Simulation summary

Within r²SCAN+rVV10, a 3-layer stack of InSe in AbbA BccB CaaC stacking (sites lettered from the bottom, anions in capitals, doped by two symmetric gates, carriers at 300 K, atoms held fixed) (remark: not checked against measurements) is found to have a share of the doped holes in layer 1 from the bottom at p2D = 0.3×10¹³ cm⁻² of 0.26, a share of the doped holes in layer 2 from the bottom at p2D = 0.3×10¹³ cm⁻² of 0.49, a share of the doped holes in layer 3 from the bottom at p2D = 0.3×10¹³ cm⁻² of 0.25, a fraction of carriers in layer 1 from the bottom at an electron density of 0.3×10¹³ cm⁻² of 0.29, a fraction of carriers in layer 2 from the bottom at an electron density of 0.3×10¹³ cm⁻² of 0.40 and a fraction of carriers in layer 3 from the bottom at an electron density of 0.3×10¹³ cm⁻² of 0.32. the gas-phase reaction AlBr3(NH3) → AlBr3 + NH3 was studied in PBE0-D3(BJ) (remark: this method missed its lab check), where its BDE at 298 K equals 152.6 kJ mol⁻¹ and its entropy change of the reaction at 298 K and 1 bar equals 139 J/(mol K). Within rev-vdW-DF2, CHC* dissociation to C2* + H* on the NiAl(110) surface exposing both Al and Ni is found to have a breaking C-H bond distance at the TS of 1.44 Å, a ν_imag of the transition state (magnitude, slab frozen) of 863 cm⁻¹, a q_ads(TS), net Bader charge of -1.68 e and a ZPE(TS) − ZPE(reactant state) of -0.14 eV. Within scalar-relativistic r²SCAN, an isolated pair of neutral Mg and Kr atoms (lowest electronic state found) is found to have a HOMO energy at 1.8 Å of -3.58 eV, a HOMO energy at 2 Å of -3.65 eV, a HOMO energy at 2.2 Å of -3.77 eV, a HOMO energy at 2.4 Å of -3.93 eV, a HOMO energy at 2.6 Å of -4.10 eV and a HOMO energy at 2.8 Å of -4.27 eV. Within DFT-LDA, a (110)-stacked superlattice of SrO and BaO, both in the sodium chloride structure (1 and 1 cation planes in turn, stress-free, space group P4mm, pseudocubic axes a ≤ b, single domain at 0 K and fixed strain) (remark: not checked against measurements; functionals disagree on how polar it is; the cell is polar, so this may be a frozen ferroelectric's response) is found to have a Tr(ε_static)/3 of 32.5, a static dielectric constant perpendicular to the layers of 38.8, a static dielectric constant ε0 in the a direction of 38.8, a static permittivity εb of 38.8 and a zero-frequency relative permittivity for E ∥ c of 19.8. Within r²SCAN+rVV10, a free-standing (110) film of 8 cation layers cut from cubic (fluorite, Fm-3m) CeO2 (with 6 H2O taken up on each face per 42 Å² cell) (remark: not checked against measurements; some molecules are loosely bound and turn easily; sensitive to the arrangement of H; the k-mesh can miss a band edge) is found to have an average ionization potential of the two surfaces of 7.06 eV, an electron affinity referenced to the mean vacuum level of the two surfaces of 4.84 eV and a theoretical band gap Eg (counting any surface states) of 2.23 eV. Within optB88-vdW//rev-vdW-DF2, CCHCCHCHCC* dissociation into CCHCHCCHC* and C* on Ru(0001) (remark: the same calculation in rev-vdW-DF2 missed its lab check) is found to have an activation energy (Ea) relative to the adsorbed reactant state of 1.16 eV. Within r²SCAN + harmonic transition-state theory, defect-free O site near the all-amorphous interface of Al₂O₃ on In₃GaZn₂O₈ (3.2 Å into the amorphous Al2O3 from interface 2, total charge +1, reaction: O-H → H on another O, sought towards the channel's middle) (remark: one path at one site in one model; the bonds that change differ from those named; only H's modes are counted, with one too many at the saddle; no tunnelling; not checked against measurements) is found to have a kf,H/kf,D at 125 °C of 0.7 and a kf,H/kf,D at 400 °C of 0.8. substitutional F at the O site in a-InGaZnO with In:Ga:Zn = 1:3:6 (net charge +1, threefold-coordinated fluoride, F–Ga distance 2.00 Å, F–Zn distances 2.08 and 2.28 Å) was studied in r²SCAN (remark: a learned potential made the glass), where its largest harmonic vibrational wavenumber with only the defect atoms free to move equals 355 cm⁻¹ and its net charge on that F (Bader partitioning) equals -0.80 e. the reaction Si3H8* → SiH3SiH2* + SiH3* on Si-terminated tetragonal MoSi2(112) precovered with 16.9 Si per nm² (1.24 nm² surface supercell) was studied in harmonic transition-state theory on RPBE//rev-vdW-DF2 (remark: the surface itself rearranges; the layer rearranges into a lower form than its reference; the layer has a lower arrangement that the search missed; counts from the reactant's rearranged layer; the reactant is unbound in this method, so this means little), where its log10 kf(200 °C) in s⁻¹ equals 3.5, its log10 kf(300 °C) in s⁻¹ equals 5.1 and its log10 kf(400 °C) in s⁻¹ equals 6.2. Within harmonic transition-state theory on r²SCAN+rVV10//rev-vdW-DF2, Si(CH₃)₂(OC(CH₃)(CHC(CH₃)(O)))* → acac* + Si(CH₃)₂* on Ni(111) (acac: acetylacetonate) (remark: the same calculation in rev-vdW-DF2 missed its lab check on barriers) is found to have a log10 kf(200 °C) in s⁻¹ of 7.5, a log10 kf(300 °C) in s⁻¹ of 8.5, a log10 kf(400 °C) in s⁻¹ of 9.2 and a log10 of the reverse rate constant in s⁻¹ at 300 °C, per site at unit coverages of 9.2. Within ωB97M-V//ωB97X-D3(BJ), the polar dissociation of an isolated NbBr₅ molecule to NbBr₄⁺ and Br⁻ by electron impact (remark: not checked against measurements) is found to have a thermochemical threshold at 0 K of 6.33 eV. beta-Nb₂N was studied in rev-vdW-DF2, where its nearest-neighbour Nb-Nb distance equals 3.037 Å, its nearest-neighbour N-N distance equals 3.059 Å and its closest N-Nb contact equals 2.156 Å. An antimony atom occupying a zinc lattice site in cubic ZnTe was studied in DD-RSH-CAM, where its Sb–Zn nearest-neighbour bond length for charge -1 equals 2.64 Å, its off-centre displacement of the Sb atom at charge -1 equals 1.06 Å, its Sb–Zn nearest-neighbour bond length for charge -2 equals 2.63 Å, its off-centre displacement of the Sb atom at charge -2 equals 1.52 Å, its Sb–Zn nearest-neighbour bond length for charge -3 equals 2.59 Å and its off-centre displacement of the Sb atom at charge -3 equals 1.73 Å. Within r²SCAN on r²SCAN+rVV10 geometries, a Si atom (in H6NSi2; bonded to 3 H and N; one of 2 alike) of reacted trisilylamine (split into H6NSi2 (on Si) and SiH3 (on O)) on surface of dried amorphous SiO₂, with exposed Si atoms under strain and 1.4 free OH per square nanometre (surface coverage 0.69 nm⁻²) (remark: one small patch, and a learned potential made the glass; the surface is metastable, as it has a lower form; other products may be lower) is found to have a ground-state Bader charge of Si of 2.73 e, a Bader charge on Si in the core-hole state, including the charge of the hole of 2.07 e and a ΔN_Bader of the adsorbate (core-hole state minus ground state, overestimates charge transfer) of 0.12. gaseous CI3⁻ (singlet, anion of: triiodomethyl radical) was studied in ωB97X-D3(BJ), where its charge on the C atom from Hirshfeld population analysis (HPA) equals -0.28 e and its partial charge per I atom (Hirshfeld) equals -0.24 e. Within r²SCAN+rVV10, the etch step CCl4(g) → CCl3 (on 2 Re) + Cl (on 3 Re), where the CCl3 is held only through its Cl, with no bond from its C to the surface (CCl4 breaking its C-Cl bond) on clean Re(0001) surface (surface unit cell of 1.05 nm²) (remark: a far lower form of the product probably exists) is found to have a ΔZPE of reaction (separated reactants → product) of -0.06 eV. Within r²SCAN with HSE06 band edges, a lead atom occupying a carbon lattice site in 3C-SiC (F4̄3m, No. 216) is found to have a maximum stable charge state of 3 e and a lowest stable charge state q of 0.00 e. Within optB88-vdW//rev-vdW-DF2, the reaction CH2CH* + O* → CH2C* + OH* on Mo(321) (remark: not checked against measurements) is found to have a ΔrE for separately adsorbed species of 0.24 eV. Within transition-state theory on HSE06-D3(BJ)//r²SCAN+rVV10, H2 adsorbed on hydroxylated monoclinic ZrO2(-111), with 4.5 bridging OH per nm², carrying the product of O-H* + RuO4 → O-RuO3(OH)* (1.33 nm² cell, gas at 10 Pa) (remark: not checked against measurements) is found to have a log10 θeq of the intact molecule at 250 °C, neglecting reactions of -8.1. Within binary-encounter-Bethe (BEB) theory on Hartree-Fock orbitals with an ωB97M-V threshold, gaseous ReBr3 (name: rhenium tribromide) (remark: not checked against measurements; Hartree-Fock's electronic state may differ from DFT's) is found to have a total electron-impact ionization cross section at 10 eV of 0.124 Å², a total electron-impact ionization cross section at 12 eV of 0.557 Å², a total electron-impact ionization cross section at 15 eV of 2.90 Å², a total electron-impact ionization cross section at 20 eV of 7.09 Å², a total electron-impact ionization cross section at 30 eV of 12.0 Å² and a total electron-impact ionization cross section at 50 eV of 15.5 Å². gaseous Mo(SiClF2)Cl3 was studied in PBE0-D3(BJ)//ωB97X-D3(BJ) (remark: the singlet is spin-contaminated, so the true gap may be twice this), where its singlet–triplet gap (ES − ET) equals 34.7 kJ mol⁻¹. the reaction Ta((CH3)3CN)(NH2)* → Ta((CH3)3CN)(NH)* + H* on N-terminated ε-TaN(10-11) was studied in RPBE//rev-vdW-DF2 (remark: this method puts whole depositions too far uphill), where its ΔrE for separately adsorbed species equals -0.56 eV. Within LAK on r²SCAN geometries, β-Ga2O3 (C2/m) with Br on 5.56% of the O sites (3.2×10²¹ cm⁻³) (periodic array of neutral dopants, site beside 3 Ga (1 of them tetrahedral), at the undoped r2SCAN lattice, no spin-orbit coupling) (remark: not checked against measurements; forms that distort the whole host were lower) is found to have an electron–dopant coupling strength (RMS matrix element × cell volume, Δk = 0.87 Å⁻¹, 1.74 eV from the CB edge) of 49 eV Å³.